Calculated properties

Ge(100)-(2×1), with one Br on each dimer atom, etch step (*Ge)2GeBr2 + Br(g) → (*Ge)GeBr3 + *Ge• (Br• breaking the Ge-Ge back bond; once the site has reacted with 1 Br2), 1.28 nm² cell by RPBE//r2SCAN+rVV10 (remark: r2SCAN+rVV10 missed its lab check on barriers; includes the strain of a crowded layer; its electronic state is in doubt; one ligand starts as a bridge to another atom; other bonds change too; semilocal DFT tends to lower or remove radicals' barriers) -> ΔE‡ relative to the adsorbed state 0.63 eV, reverse barrier from an intermediate 1.14 eV, overall energy barrier (largest energy rise from any state to any later state) 0.75 eV
wurtzite GaN in P63mc, Al on Ga's site next to F on N's site, charge +1, spin 1/2, about Cs symmetry, nucleus: F with 1 Al at 1.81 Å, part of the defect, 2.66 Å from the atom with the most spin by DFT-HSE06 (remark: this charge is never the stable one; in a test radical the isotropic part was over 25% off the all-electron value) -> isotropic part of the fluorine-19 hyperfine coupling 1507 MHz, anisotropic ¹⁹F hyperfine constant b (A∥ = a + 2b) 92.5 MHz
wurtzite aluminum nitride in P6<sub>3</sub>mc, complex of a titanium substitutional on aluminum and a zirconium substitutional on aluminum, charge -1, spin 1/2, about Cs symmetry, nucleus: N with 3 Al at 1.87 to 1.89 Å, 1 Ti at 2.09 Å and 1 Zr at 2.59 Å, 2.59 Å from the atom with the most spin by DD-PBE0 on HSE06 geometries (remark: the ground state is unsure) -> ¹⁴N Fermi contact hyperfine constant -1.46 MHz, nitrogen-14 anisotropic hyperfine parameter (A∥ − a)/2 1.94 MHz, ∫(ρ↑ − ρ↓) dV over the atom's Voronoi cell 0.044 electrons
4H-silicon carbide, complex of a chlorine substitutional on carbon and a scandium substitutional on silicon, 4H polytype, charge -2, on the C site with 4 Si at 1.88 to 1.90 Å and the Si site with 4 C at 1.88 to 1.89 Å, atom: Sc with 3 C at 2.07 to 2.14 Å and 1 Cl at 2.31 Å, part of the defect by PBEsol ΔSCF on r2SCAN geometries (remark: such values missed their lab check, which had only other elements; less sure, as charge may have moved towards the hole) -> Sc 2p core-level binding energy shift relative to substitutional Sc on the Si site in charge state -1 -0.01 eV
a 6-atom W cluster on bare rutile TiO2(110), lowest form found, unreacted with the surface by DFT-PBEsol (remark: the same calculation in r2SCAN+rVV10 missed its lab check; rests on an intact structure that is metastable against reacting with the surface; the program warned about an electronic state; depends on the slab's thickness) -> −E<sub>form</sub> per atom of the adsorbed cluster, relative to isolated adatoms (positive = stable) 2.16 eV, energy cost of splitting off one atom as an isolated adatom 2.15 eV, fragmentation energy into adsorbed clusters of 4 and 2 atoms 3.84 eV, fragmentation energy into adsorbed clusters of 3 and 3 atoms 4.88 eV
reaction Ni(iPr-amd)2* → Ni(CH3CH(CH2)NC(CH3)NCH(CH3)CH3)(iPr-amd)* + H* on Al/Ni-terminated NiAl(110) precovered with 0.6 iPr-amd per nm², 1.64 nm² cell, iPr-amd: N,N'-diisopropylacetamidinate by harmonic transition-state theory on optB88-vdW//rev-vdW-DF2 (remark: the same calculation in rev-vdW-DF2 missed its lab check on clean surfaces' barriers; the layer rearranges into a higher form than its reference, and a lower one may exist; may be too fast, as any rise to the separated fragments isn't counted) -> decadic logarithm of the forward rate coefficient in s⁻¹ at 200 °C 2.8, decadic logarithm of the forward rate coefficient in s⁻¹ at 300 °C 4.7, decadic logarithm of the forward rate coefficient in s⁻¹ at 400 °C 6.0
cubic gallium antimonide (GaSb) in F-43m, PKA on the Sb sublattice, bonded to 4 Ga, 144-atom cell at 0 K, kicked along [-0.08 -1 -0.75], 33° from pointing at a bonded neighbour, on a line that passes 0.7 Å from the Sb atom 4.3 Å ahead, one trajectory after a recoil of 17.2 eV by r2SCAN molecular dynamics -> elapsed time t at peak PE 233.8 fs, PKA displacement at the potential energy maximum 3.21 Å, closest approach between any two gallium atoms in the cell 2.14 Å, Ga–Sb distance of closest approach in the simulation cell 2.00 Å, closest approach between any two antimony atoms in the cell 2.37 Å
Pd/GaAs(110) (single adatom, bare surface) by DFT-PBEsol (remark: the same calculation in r2SCAN+rVV10 missed its lab check on barriers; it lies within the top layers, so is no ordinary adatom; the saddle lies beneath the surface) -> adatom migration barrier for hopping in the second most favourable direction 1.000 eV
In-Zn-O in the amorphous phase (In:Zn at. ratio 1:2), O atom (bonded to 1 In and 3 Zn; 3.35 Å from the defect) at an O vacancy (charge 0; the missing O was bonded to 2 In and 2 Zn; nearest metals In at 1.8 Å, Zn at 1.8 Å, Zn at 2.5 Å, In at 2.7 Å and Zn at 3.1 Å) by HSE06 on r2SCAN geometries (remark: such values missed their lab check; a learned potential made the glass; the sign means little, as η is near 1) -> ¹⁷O NMR quadrupolar coupling parameter C_Q -2.10 MHz
monoclinic ZrO2 in P21/c, La on Zr's site next to N on O's site, charge -1, spin 1/2, on the O site with 4 Zr at a mean 2.21 Å, about C1 symmetry, nucleus: N with 3 Zr at 2.19 to 2.28 Å and 1 La at 2.44 Å, part of the defect and with the most spin by r2SCAN on HSE06 geometries (remark: this charge is never the stable one; in a test radical the isotropic part was over 25% off the all-electron value) -> ¹⁴N Fermi contact hyperfine constant 41.0 MHz, nitrogen-14 anisotropic hyperfine parameter (A∥ − a)/2 36.3 MHz
SrO-terminated (001) surface of tetragonal SrTiO<sub>3</sub>, bare before adsorbing 7.4 HF per nm², 1.21 nm² cell by r2SCAN+rVV10 (remark: a rebuilt layer, which a real surface needn't reach) -> mean atoms-in-molecules (AIM) charge by Bader partitioning for added F with Sr coordination number 2 -0.84 e, average F-Sr distance for added F with 2 bonded Sr neighbors 2.410 Å
the reactant complex of the gas-phase protolysis In(CH3)Cl2 + HCl → InCl3 + CH4, singlet by PBE0-D3(BJ)//ωB97X-D3(BJ) (remark: not checked against measurements) -> relative enthalpy ΔH at 298 K (isolated reactants taken as zero) -28.5 kJ mol⁻¹
C in Fd-3m, As on C's site next to a vacancy of C, net spin 2 μB at charge +1 and 1 μB at charge 0 by DD-r2SCAN + one-dimensional multiphonon theory with HSE06 coupling (remark: the carrier changes its orbital on the way; other routes probably dominate; such values missed their lab check badly, and real capture can be far faster) -> direct nonradiative multiphonon hole capture cross section at T = 300 K, initial charge state 0 1.1e-17 cm²
Si-site S at the commensurate tetragonal MoSi<sub>2</sub>(110)/TiN(111) heterointerface, N-terminated on the TiN side, one solute atom per 0.71 nm², matched at 4:9 surface cells, rotated by 0.1°, TiN strained by 0.9% and 0.6% by RPBE (remark: not checked against measurements; an idealized interface, with no sites tried inside the TiN) -> impurity segregation energy at the most favourable site with respect to a substitutional lattice site in bulk MoSi<sub>2</sub> (negative = exothermic) -1.57 eV
amorphous InGaZnO_x (In/Ga/Zn molar ratio 1/1/2), In atom (bonded to 5 O and 1 H; to 6 O without the defect; 2.04 Å from the defect) at an O vacancy holding one H (charge +1; as H on metal; the missing O was bonded to 2 In and 2 Zn; nearest metals Zn at 1.7 Å, In at 2.2 Å, In at 2.5 Å, Zn at 2.7 Å and Ga at 3.2 Å) by HSE06 on r2SCAN geometries (remark: such values missed their lab check, which had only other elements; a learned potential made the glass; the sign means little, as η is near 1) -> ¹¹⁵In NMR quadrupolar coupling parameter C_Q 222 MHz
S in-diffusion at Al-terminated Al<sub>3</sub>Ti(110), 1.4 S atoms/nm², from its most stable site on the surface to that 2.15 to 5 Å deep by BEEF-vdW on rescaled rev-vdW-DF2 geometries (remark: not checked against measurements; the saddle leads to a state with a displaced host atom) -> overall energy barrier without zero-point correction 4.99 eV
Ga-Zn-O in the amorphous phase (Ga:Zn at. ratio 1:1), Zn atom (neighbours O at 1.91, 1.95 and 2.04 Å; H at 1.60 Å; nearest metal Zn at 2.69 Å; 1.6 Å from the defect) at interstitial H (charge -1; as H on metal; nearest metals Zn at 1.6 Å, Zn at 1.7 Å, Ga at 2.8 Å, Ga at 3.3 Å and Zn at 3.4 Å) by DFT-r2SCAN (remark: not checked against measurements; a learned potential made the glass; usually not the lowest form at this charge; includes a lasting rearrangement of the glass; without the cell's charged background, about 0.2 eV higher per unit of positive charge; with the core hole its sign may differ) -> initial-state contribution to the Zn 1s binding energy shift from the average over Zn atoms in the defect-free film 0.45 eV, Zn 1s binding energy shift in the initial-state approximation, relative to the same atom without the defect 0.44 eV
bare W(110), B atom (in BCl2; bonded to 2 Cl, and to 3 W of the surface) of the adsorbed product of the step BCl3 → BCl2* + Cl*, coverage 0.88 per nm² by r2SCAN ΔSCF on r2SCAN+rVV10 geometries (remark: not checked against measurements; the product may have lower forms) -> B 1s BE shift from B with 3 bonded Cl neighbors in BCl<sub>3</sub> vapor (WF of the adsorbate-free surface added) -5.40 eV, B 1s binding-energy shift excluding final-state relaxation, with the pre-adsorption surface work function added (reference: B bonded to 3 Cl in gas-phase BCl<sub>3</sub>) -1.77 eV, final-state (FS) term of the B 1s CLS (ref. B bound to 3 Cl in BCl<sub>3</sub> gas, adsorbate-free surface WF added) -3.63 eV
one Mn dopant at a first-layer Mo lattice site of the Mo(111) slab by rev-vdW-DF2 -> Δz of Mn from the topmost clean-surface atoms (positive outward) -0.03 Å, distance of Mn from the ideal lattice position 0.03 Å, Mn–Mo NN distance 2.43 Å, QTAIM charge of Mn 0.04 e, change in slab magnetic moment 2.5 μB, largest host-lattice atomic displacement u<sub>max</sub> 0.03 Å
gaseous Zn(NH2), name: amidozinc by binary-encounter-Bethe (BEB) theory on G0W0 levels//ωB97X-D3(BJ) (remark: this method missed its lab check) -> maximum total electron ionization cross section σ<sub>max</sub> 6.28 Å²
reaction of Si(CH<sub>3</sub>)<sub>2</sub>(N(CH<sub>3</sub>)<sub>2</sub>)(OH) with H<sub>2</sub>O in the gas phase to give Si(CH<sub>3</sub>)(N(CH<sub>3</sub>)<sub>2</sub>)(OH)<sub>2</sub> and CH<sub>4</sub> by PW6B95-D3(BJ)//ωB97X-D3(BJ) -> 298 K reaction enthalpy -119.1 kJ mol⁻¹
vapor-phase conversion of Pt(CH<sub>2</sub>CHCH<sub>2</sub>)<sub>2</sub> and GeH<sub>4</sub> into PtH(CH<sub>2</sub>CHCH<sub>2</sub>) and GeH<sub>3</sub>CH<sub>2</sub>CHCH<sub>2</sub> by exchange of ligands by PW6B95-D3(BJ)//ωB97X-D3(BJ) (remark: not checked against measurements) -> enthalpy change at 298 K from the separated reactants to the singlet activated complex of step 1 of 2 35.1 kJ mol⁻¹
Si3Ge (P-4m2) with Sb on 0.521% of the Si sites (1.9×10²⁰ cm⁻³), ordered alloy, periodic array of neutral dopants, site beside 2 Si and 2 Ge, at the undoped r2SCAN lattice, site symmetry mm2, no spin-orbit coupling by DFT-r2SCAN (remark: the same calculation in HSE06 missed its lab check; another form is close in energy, and other methods may prefer it) -> electron effective mass from the plasma frequency (undoped host, rigid bands, same n) 0.450 m_e, bare plasma energy for the same number of electrons in the rigid bands of the undoped host 0.759 eV
amorphous In-Ga-Zn oxide (In:Ga:Zn = 1:1:4), O atom (bonded to 1 Ga and 3 Zn; 3.24 Å from the defect) at an O vacancy (charge 0; the missing O was bonded to 4 Zn; nearest metals Zn at 1.6 Å, Zn at 1.7 Å, Zn at 1.8 Å, Zn at 1.8 Å and Ga at 3.5 Å) by DFT-r2SCAN (remark: such values missed their lab check; a learned potential made the glass) -> ¹⁷O NMR quadrupolar coupling parameter C_Q 3.03 MHz, EFG asymmetry parameter η 0.62
breaking of the Si–N bond in the SiCN model compound Si(CH<sub>2</sub>SiH<sub>3</sub>)(OH)<sub>2</sub>-NHSiH<sub>3</sub> by HF combined with H<sub>3</sub>PO<sub>4</sub> under aqueous conditions, 3 further explicit waters, etchant at 1 mol/L, its parts already together, associative path by r2SCAN-D4/SMD//B3LYP-D4 (remark: this method missed its lab check; ωB97M-V's Si-N barriers are far below those from measured etch rates) -> effective activation Gibbs energy at 25 °C (maximum rise above the lowest preceding minimum, reactants included) 38.8 kJ mol⁻¹, common logarithm of the transition-state theory (TST) rate per bond per second with 1 molar pre-associated etchant at 25 °C 6.0
the reaction CH3C(CH)O* → CH3CO* + CH* on Pt(111) by harmonic transition-state theory on r2SCAN+rVV10//rev-vdW-DF2 (remark: the same calculation in rev-vdW-DF2 missed its lab check on barriers) -> decadic logarithm of the forward rate coefficient in s⁻¹ at 200 °C 5.2, decadic logarithm of the forward rate coefficient in s⁻¹ at 300 °C 6.5, decadic logarithm of the forward rate coefficient in s⁻¹ at 400 °C 7.4, common logarithm of the rate constant of the back reaction in s⁻¹ per site, at 300 °C and unit coverages -0.6
cubic GaAl<sub>3</sub>P<sub>4</sub> in P-43m, platinum substitutional on aluminum, an ordered alloy by DFT-r2SCAN (remark: the spin is unsure) -> no. of unpaired electrons for defect charge +2 1, no. of unpaired electrons for defect charge -2 1, m<sub>loc</sub>(Pt), q = +2, PAW-sphere projection 0.25 μB, m<sub>loc</sub>(Pt), q = -2, PAW-sphere projection 0.34 μB
tetragonal hafnium silicate (HfSiO<sub>4</sub>) in I4<sub>1</sub>/amd, manganese substitutional on hafnium, net spin 4 μB at charge +1 and 3 μB at charge 0 by DFT-r2SCAN (remark: the spin is unsure; from an extrapolated curve; such barriers missed their lab check, and real ones can be far lower) -> classical hole capture barrier at charge 0 from the configuration coordinate diagram 0.12 eV, non-radiative hole-capture barrier by Marcus theory, starting from charge state 0 0.13 eV
zinc-blende InP in F-43m, Mg on In's site next to N on P's site, in its lowest form at each charge by DFT-HSE06 -> relaxation volume of the defect with charge -1, electron chemical potential at the VBM -29.8 Å^3, charge-state -1 relaxation volume, Fermi level pinned to the conduction band edge -44.0 Å^3, biaxial strain coefficient of the formation energy ((001) plane, tensile strain positive) in charge state -1, Fermi energy at the valence-band maximum 120 meV/%, minimum ∂E<sub>form</sub>/∂ε over orientations, uniaxial tension along [110] with lateral relaxation, charge state -1, Fermi level at E<sub>v</sub> 57 meV/%, maximum strain derivative of the defect formation energy over orientations, uniaxial tension along [110], charge state -1, Fermi level at the VBM 61 meV/%
isolated Ag adatom on a 1T-ZrS<sub>2</sub> monolayer by r2SCAN+rVV10 (remark: this method missed its lab check on metal adatoms; may depend on the cell and k-mesh) -> E<sub>ads</sub> (vs. isolated atom, negative = bound) -1.756 eV
tetragonal tungsten disilicide (WSi<sub>2</sub>) in I4/mmm, vacancy-assisted gallium migration, on Si's site, paired with a vacancy of Si, rich limits set by the pure elements or spontaneous vacancies, ignoring other compounds by optB86b-vdW on r2SCAN geometries (remark: the same calculation in r2SCAN missed its lab check; may not be converged with the cell's size; diffusion in real samples may be far faster) -> activation energy of diffusion with equilibrium vacancies, W-rich 2.24 eV, activation energy of diffusion with equilibrium vacancies, Si-rich 2.71 eV
Tl-doped 4H-SiC (P6₃mc, 3.0×10²¹ cm⁻³, 6.25% of C sites substituted), periodic array of neutral dopants, site beside 4 Si (hexagonal), at the undoped r2SCAN lattice, site symmetry 3m, no spin-orbit coupling by HSE06 on r2SCAN geometries (remark: not checked against measurements; the structure may be peculiar to so small a cell; another form is close in energy, and other methods may prefer it; one dopant per cell can't show mixed charge states) -> ratio of free-carrier concentration in the host bands to dopant concentration 0.00